[r²SCAN] RbGa7 in R-3m, r2SCAN structure: Sharvin conductance per unit area through the (0001) plane = 0.0526 ×10¹⁵ S/m², Sharvin conductance per unit area through the (10-10) plane = 0.184 ×10¹⁵ S/m², Sharvin conductance per unit area through the (11-20) plane = 0.186 ×10¹⁵ S/m², Sharvin conductance per unit area through the (10-11) plane = 0.180 ×10¹⁵ S/m²
[scalar-relativistic PBE0] fluorine–molybdenum neutral-atom pair in isolation, lowest electronic state found, head-on collision, vs. center-of-mass energy (remark: not checked against measurements): minimum internuclear distance at a collision energy of 1 eV = 1.436 Å, minimum internuclear distance at a collision energy of 3 eV = 1.386 Å, minimum internuclear distance at a collision energy of 10 eV = 1.260 Å, minimum internuclear distance at a collision energy of 30 eV = 1.079 Å, minimum internuclear distance at a collision energy of 100 eV = 0.850 Å, minimum internuclear distance at a collision energy of 300 eV = 0.658 Å
[HSE06 on r2SCAN geometries] amorphous In-Ga-Zn oxide (In:Ga:Zn = 1:1:2), O atom (bonded to 1 In, 1 Ga and 2 Zn at 1.89 to 2.15 Å), defect-free, quenched sample 2 (remark: such values missed their lab check; a learned potential made the glass): ¹⁷O C_Q = 2.52 MHz
[r²SCAN] RuTi in Pm-3m, vacancy-assisted Co migration, occupying the Ti lattice site, associated with a missing Ti atom (remark: this method missed its lab check; an upper bound): diffusion activation energy at constant vacancy concentration = 2.93 eV
[r²SCAN] wurtzite AlN with Cr on 16.7% of the cation sites, stress-free, one quasi-random Al40Cr8N48 cell, uniform polarization reversal through the layered hexagonal structure (remark: not checked against measurements; an electronic state is unsure): energy barrier for polarization reversal = 122.0 meV per formula unit, E_reversed − E_initial (dopants fixed in place) = 2.9 meV per formula unit, half the switched polarization along c = 126.2 μC/cm2
[LAK on r2SCAN geometries] amorphous InGaZnO_x (In/Ga/Zn molar ratio 2/1/1), O atom (neighbours Ga at 1.86 Å (which has 5 O), Ga at 1.93 Å (5 O), In at 2.16 Å (4 O); 3.34 Å from the defect) at an O vacancy (charge +1; the missing O was bonded to 2 In and 1 Ga; nearest metals In at 1.9 Å, Ga at 2.2 Å, In at 2.2 Å, Zn at 3.8 Å and In at 3.9 Å) (remark: not checked against measurements; a learned potential made the glass; this form is never the stable one in HSE06): ¹⁷O Fermi contact term = -22.6 MHz, ¹⁷O hyperfine principal value (smallest in magnitude) = -13.7 MHz, intermediate-magnitude principal component of the oxygen-17 hyperfine interaction = -13.9 MHz, largest-magnitude principal value of the ¹⁷O hyperfine tensor = -40.2 MHz
[LDA] perovskite SrTiO3 with 1 N for O and 1 F for O in 4 formula units, lowest arrangement found, stress-free, space group Pm, pseudocubic axes a ≤ b ≤ c (remark: the same calculation in PBEsol on the r2SCAN+rVV10 structure missed its lab check; functionals give different space groups): aa component of the electronic dielectric tensor = 6.10, high-frequency relative permittivity ε_∞ in the b direction = 6.13, optical dielectric constant along the c axis = 6.21
[HSE06] diamond (C), substitutional F impurity, neutral charge state with 1 unpaired electron (remark: its small supercell probably lowers the symmetry; from a small supercell, whose images affect the defect strongly): on-site force constant of F along the softest direction = 11.9 eV/Å², on-site IFC of F (intermediate axis) = 12.5 eV/Å², on-site IFC of F (stiffest axis) = 45.6 eV/Å²